zinc-blende SiC, chromium on the silicon site (CrSi), 3C polytype, charge +1, spin 1/2, about D2d symmetry, nucleus: Si with 4 C at 1.88 to 1.90 Å, 3.1 Å from the atom with the most spin, mean of 8 alike by r2SCAN on HSE06 geometries → atomic spin population (Voronoi partitioning) 0.010 electrons